Compound & Case & Functional & Length of the new Ge-Br bond in the product [Å] \\
\hline
Ge(111) with one H on each top Ge atom & etch step (*Ge)GeBr3 + Br2(g) → *GeBr + GeBr4(g) (Br2 breaking the last Ge-Ge back bond; once the site has reacted with 2 HBr), surface area of 1.25 nm² per cell & r2SCAN+rVV10 & 2.43 \\